amorphous-phase AlF3, reaction AlH3* → Al vacancy + AlH3(g) at a top Al atom (originally bonded to 5 F), 1.39 nm² cell | ωB97M-V//r2SCAN+rVV10 (remark: not checked against measurements; a state may be metastable; one site of one small amorphous model) | energy cost of releasing the etch product from the surface into the gas phase 3.10 eV
MgF2 (110), reaction Mg(CH3)2* → Mg vacancy + Mg(CH3)2(g) at a top Mg atom (originally bonded to 5 F), 1.58 nm² cell | HSE06-D3(BJ)//r2SCAN+rVV10 (remark: not checked against measurements) | energy cost of releasing the etch product from the surface into the gas phase 3.04 eV
NiCl2 (10-14), reaction Ni(acac)* + Cl* → Ni vacancy + NiCl(acac)(g) at a top Ni atom (originally bonded to 5 Cl), 1.44 nm² cell | r2SCAN+rVV10 (remark: not checked against measurements) | energy cost of releasing the etch product from the surface into the gas phase 2.94 eV
bare (10-10) face of hexagonal wurtzite ZnO, reaction ZnCl2(PEt3)* + 2 H* (on O) → Zn vacancy holding 2 H + ZnCl2(PEt3)(g) at a top Zn atom (originally bonded to 3 O), 1.34 nm² cell | HSE06-D3(BJ)//r2SCAN+rVV10 (remark: not checked against measurements; a state may be metastable) | energy cost of releasing the etch product from the surface into the gas phase 3.62 eV
InF3 (01-12), reaction In(NMe2)3* → In vacancy + In(NMe2)3(g) at a top In atom (originally bonded to 6 F), 1.17 nm² cell | HSE06-D3(BJ)//r2SCAN+rVV10 (remark: not checked against measurements; a state may be metastable) | energy cost of releasing the etch product from the surface into the gas phase 4.56 eV
fluorinated monoclinic ZrO2(-111), with 18.0 F per nm², reaction Zr(py)* + 4 F* → Zr vacancy + ZrF4(py)(g) (py = pyridine) at a top Zr atom (originally bonded to already come out onto the surface, 6.4 Å from its site, and has 6 F), in a rebuilt form of the surface, 1.33 nm² cell | RPBE//r2SCAN+rVV10 (remark: not checked against measurements; includes a rearrangement of the surface; the surface has many rebuilt forms, and lower ones may exist; the surface is metastable, as it has a lower form) | energy cost of releasing the etch product from the surface into the gas phase 0.47 eV
amorphous-phase HfF4, reaction Hf(hfac)* + 3 F* → Hf vacancy + HfF3(hfac)(g) at a top Hf atom (originally bonded to 6 F), 1.39 nm² cell | HSE06-D3(BJ)//r2SCAN+rVV10 (remark: not checked against measurements; one site of one small amorphous model) | energy cost of releasing the etch product from the surface into the gas phase 3.22 eV
HfF4 (100), reaction Hf(hfac)4* → Hf vacancy + Hf(hfac)4(g) at a top Hf atom (originally bonded to 6 F), 1.52 nm² cell | ωB97M-V//r2SCAN+rVV10 (remark: not checked against measurements; a state may be metastable; crowded by its periodic images) | energy cost of releasing the etch product from the surface into the gas phase 1.61 eV
fluorinated α-phase Al2O3(0001) with 10.2 F per square nanometre, reaction AlI2* + F* → Al vacancy + AlFI2(g) at a top Al atom (originally bonded to 3 F and 3 O), in a rebuilt form of the surface, 1.37 nm² cell | rev-vdW-DF2//r2SCAN+rVV10 (remark: not checked against measurements; a state may be metastable; the starting site has a lower form; the surface has many rebuilt forms, and lower ones may exist) | energy cost of releasing the etch product from the surface into the gas phase 4.06 eV
SnF4(001), reaction Sn* + 4 F* → Sn vacancy + SnF4(g) at a top Sn atom (originally bonded to 6 F), 1.65 nm² cell | ωB97M-V//r2SCAN+rVV10 (remark: not checked against measurements) | energy cost of releasing the etch product from the surface into the gas phase 4.30 eV
fluorinated (-111) surface of monoclinic HfO2 with 18.3 F atoms per nm², reaction Hf(HCOO)2* + 2 F* → Hf vacancy + HfF2(HCOO)2(g) at a top Hf atom (originally bonded to already come out onto the surface, 6.3 Å from its site, and has 6 F), in a rebuilt form of the surface, 1.31 nm² cell | r2SCAN+rVV10 (remark: not checked against measurements; the surface has many rebuilt forms, and lower ones may exist; the surface is metastable, as it has a lower form) | energy cost of releasing the etch product from the surface into the gas phase 3.89 eV
Cu(111) with an adatom, reaction CuCl(NH3)* → CuCl(NH3)(g) at the added Cu atom (originally bonded to 3 Cu), 1.37 nm² cell | r2SCAN+rVV10 (remark: not checked against measurements; a state may be metastable) | energy cost of releasing the etch product from the surface into the gas phase 2.00 eV
MgCl2 (10-14), reaction Mg(hfac)2* → Mg vacancy + Mg(hfac)2(g) at a top Mg atom (originally bonded to 5 Cl), 1.56 nm² cell | r2SCAN+rVV10 (remark: not checked against measurements) | energy cost of releasing the etch product from the surface into the gas phase 2.31 eV
fluorinated (-111) surface of monoclinic HfO2 with 18.3 F atoms per nm², reaction Hf(CH3COO)3* + F* → Hf vacancy + HfF(CH3COO)3(g) at a top Hf atom (originally bonded to already come out onto the surface, 6.3 Å from its site, and has 6 F), in a rebuilt form of the surface, 1.31 nm² cell | RPBE//r2SCAN+rVV10 (remark: not checked against measurements; includes a rearrangement of the surface; the surface has many rebuilt forms, and lower ones may exist; the surface is metastable, as it has a lower form) | energy cost of releasing the etch product from the surface into the gas phase 0.04 eV
LaF3 (0001), reaction La(OCH3)3* → La vacancy + La(OCH3)3(g) at a top La atom (originally bonded to 9 F), 1.33 nm² cell | ωB97M-V//r2SCAN+rVV10 (remark: not checked against measurements) | energy cost of releasing the etch product from the surface into the gas phase 6.81 eV
YF3 (010), reaction Y(py)* + 3 F* → Y vacancy + YF3(py)(g) (py = pyridine) at a top Y atom (originally bonded to 8 F), 1.66 nm² cell | ωB97M-V//r2SCAN+rVV10 (remark: not checked against measurements) | energy cost of releasing the etch product from the surface into the gas phase 6.35 eV
Ru(0001) with a single adatom, reaction Ru(hfac)3* → Ru(hfac)3(g) at the added Ru atom (originally bonded to 3 Ru), 1.57 nm² cell | r2SCAN+rVV10 (remark: not checked against measurements; crowded by its periodic images; its electronic state is in doubt) | energy cost of releasing the etch product from the surface into the gas phase 5.52 eV
CaF2 (111), reaction CaCl2* → Ca vacancy + CaCl2(g) at a top Ca atom (originally bonded to 7 F), 1.52 nm² cell | RPBE//r2SCAN+rVV10 (remark: not checked against measurements) | energy cost of releasing the etch product from the surface into the gas phase 4.31 eV
β-ZrF4(-111), reaction Zr(acac)2* + 2 F* → Zr vacancy + ZrF2(acac)2(g) at a top Zr atom (originally bonded to 6 F), 1.80 nm² cell | r2SCAN+rVV10 (remark: not checked against measurements) | energy cost of releasing the etch product from the surface into the gas phase 2.71 eV
ZnF2 (110), reaction ZnBr* + F* → Zn vacancy + ZnFBr(g) at a top Zn atom (originally bonded to 5 F), 1.65 nm² cell | HSE06-D3(BJ)//r2SCAN+rVV10 (remark: not checked against measurements) | energy cost of releasing the etch product from the surface into the gas phase 3.17 eV
LiF (100), reaction Li(py)* + F* → Li vacancy + LiF(py)(g) (py = pyridine) at a top Li atom (originally bonded to 5 F), 1.18 nm² cell | RPBE//r2SCAN+rVV10 (remark: not checked against measurements) | energy cost of releasing the etch product from the surface into the gas phase 2.46 eV
bare MgO(100), reaction MgCl2(NH3)2* + 2 H* (on O) → Mg vacancy holding 2 H + MgCl2(NH3)2(g) at a top Mg atom (originally bonded to 5 O), 1.41 nm² cell | ωB97M-V//r2SCAN+rVV10 (remark: not checked against measurements; a state may be metastable) | energy cost of releasing the etch product from the surface into the gas phase 2.47 eV
fluorinated rutile SnO2(110), with 9.3 F per nm², reaction Sn(acac)3* + F* → Sn vacancy + SnF(acac)3(g) at a top Sn atom (originally bonded to 5 O and 1 F), 1.29 nm² cell | rev-vdW-DF2//r2SCAN+rVV10 (remark: not checked against measurements; a state may be metastable; crowded by its periodic images; sensitive to the slab's thickness) | energy cost of releasing the etch product from the surface into the gas phase 2.92 eV
LaCl3(10-10), reaction La(py)* + 3 Cl* → La vacancy + LaCl3(py)(g) (py = pyridine) at a top La atom (originally bonded to 8 Cl), 1.96 nm² cell | HSE06-D3(BJ)//r2SCAN+rVV10 (remark: not checked against measurements) | energy cost of releasing the etch product from the surface into the gas phase 5.02 eV
Rh(111) with a single adatom, reaction RhCl2(PMe3)* → RhCl2(PMe3)(g) at the added Rh atom (originally bonded to 3 Rh), 1.55 nm² cell | r2SCAN+rVV10 (remark: not checked against measurements; a state may be metastable; its electronic state is in doubt; r2SCAN+rVV10's magnetism here may be an artefact) | energy cost of releasing the etch product from the surface into the gas phase 4.05 eV
fluorinated bixbyite Y2O3(111), with 3.1 F per nm², reaction Y(acac)* + 2 F* → Y vacancy + YF2(acac)(g) at a top Y atom (originally bonded to 3 O and 3 F), 1.94 nm² cell | rev-vdW-DF2//r2SCAN+rVV10 (remark: not checked against measurements; a state may be metastable) | energy cost of releasing the etch product from the surface into the gas phase 6.75 eV
β-PbF2(111), reaction Pb(CH3)* + F* → Pb vacancy + PbF(CH3)(g) at a top Pb atom (originally bonded to 7 F), 1.35 nm² cell | rev-vdW-DF2//r2SCAN+rVV10 (remark: not checked against measurements; the vacancy's form may be peculiar to r2SCAN+rVV10) | energy cost of releasing the etch product from the surface into the gas phase 1.81 eV
amorphous-phase AlOF, reaction Al(OCH3)3* → Al vacancy + Al(OCH3)3(g) at a top Al atom (originally bonded to 4 F and 2 O), in a rebuilt form of the surface, 1.39 nm² cell | RPBE//r2SCAN+rVV10 (remark: not checked against measurements; one site of one small amorphous model) | energy cost of releasing the etch product from the surface into the gas phase 3.50 eV
fluorinated β-Ga2O3(010), with 11.6 F per nm², reaction Ga(TMEDA)* + 3 F* → Ga vacancy + GaF3(TMEDA)(g) (TMEDA = tetramethylethylenediamine) at a top Ga atom (originally bonded to 3 F and 2 O), 1.37 nm² cell | HSE06-D3(BJ)//r2SCAN+rVV10 (remark: not checked against measurements; the surface is metastable, as it has a lower form) | energy cost of releasing the etch product from the surface into the gas phase 4.84 eV
Mo(110) with an adatom, reaction Mo(CO)3* → Mo(CO)3(g) at the added Mo atom (originally bonded to 4 Mo), 1.75 nm² cell | r2SCAN+rVV10 (remark: not checked against measurements; a state may be metastable; a structure isn't fully relaxed) | energy cost of releasing the etch product from the surface into the gas phase 6.90 eV